crystal  symmetry  system  functional  remark  formation energy [eV]
Hf2Sn2S5Se3  P3m1, #156  neutral Hf interstitial, relative to the pure elements, supercell of 48 atoms  TM  doubtful: it includes the strain energy of another functional's geometry  -1.22
ScVAu4  P4/mmm  neutral V vacancy, 24-atom cell, from the pure elements  DFT-r2SCAN  -  1.24
La2NbO5  I4/m, #87  neutral interstitial F, relative to the pure elements, supercell of 32 atoms  r2SCAN+D3(BJ)  -  -1.66
GaTaO4 (gallium tantalate)  Pnc2, #30  neutral antisite Ga on the Ta sublattice, relative to the pure elements, supercell of 24 atoms  DFT-r2SCAN  -  8.07
Rb2TcCl6  Fm-3m  neutral Rb vacancy, 36-atom cell, from the pure elements  PET-OMat-S (machine-learned potential)  -  4.02
Mg4CuGa  C2/c, #15  neutral antisite Cu on the Ga sublattice, relative to the pure elements, supercell of 24 atoms  MACE-MPA-0 (machine-learned potential)  -  0.34
Zr3Rh2AuAl3  P-62m, #189  neutral vacant Al site, relative to the pure elements, supercell of 27 atoms  DFT-HSE06  doubtful: it includes the strain energy of another functional's geometry  2.57
Ba8SrPt4  P-1, #2  neutral interstitial C, relative to the pure elements, supercell of 26 atoms  DFT-r2SCAN  -  1.94
Mg3Cd4ZnO8  Pmm2, #25  neutral vacant O site (next to 1 Cd and 5 Mg), relative to the pure elements, supercell of 32 atoms  N12  doubtful: it includes the strain energy of another functional's geometry  4.48
Zn2SnSe4  P-42m, #111  neutral antisite Zn on the Sn sublattice, relative to the pure elements, supercell of 28 atoms  DFT-r2SCAN  -  1.48
CaNi4AsP2  P4/mmm, #123  neutral antisite As on the P sublattice, relative to the pure elements, supercell of 32 atoms  vdW-DF3-opt1  doubtful: it includes the strain energy of another functional's geometry  0.68
ZrNbSe2Te2  P2/m, #10  neutral vacant Se site, relative to the pure elements, supercell of 24 atoms  optB88-vdW  doubtful: it includes the strain energy of another functional's geometry  2.36
Sc3Ir2Cu  Cmmm, #65  neutral vacant Ir site, relative to the pure elements, supercell of 24 atoms  DFT (LDA)  doubtful: it includes the strain energy of another functional's geometry  2.56
Ca2Ni4InSi3  P-4m2  neutral Ca vacancy, 30-atom cell, from the pure elements  DFT-HSE06  doubtful: it includes the strain energy of another functional's geometry  3.45
Zr3S2Se3Te  -  neutral antisite Se on the Zr sublattice (next to 1 S, 4 Se and 1 Te) in a sheet, relative to the pure elements, supercell of 27 atoms  r2SCAN+SOC  doubtful: it includes the strain energy of another functional's geometry  5.57
SrAl6HfO12  C2, #5  neutral vacant Al site (site 4 of 4), relative to the pure elements, supercell of 40 atoms  DFT-HSE06  -  11.01